{"formula": "Hf2GeSiO8", "sg": "Cmm2", "xc": "MACE-MPA-0 (machine-learned potential)", "mean atomic volume [Å^3/atom]": 10.6}
{"formula": "MgZnSSe", "sg": "R3m", "case": "-2.4% biaxial strain in the (10-10) plane", "xc": "PET-OMat-S+D3(BJ) (machine-learned potential)", "mean atomic volume [Å^3/atom]": 21.9}
{"formula": "niobium disulphide", "sg": "#166", "xc": "GFN1-xTB (tight binding)", "mean atomic volume [Å^3/atom]": 16.1}
{"formula": "V3O4", "sg": "I4/mmm", "xc": "N12", "remark": "doubtful", "mean atomic volume [Å^3/atom]": 9.1}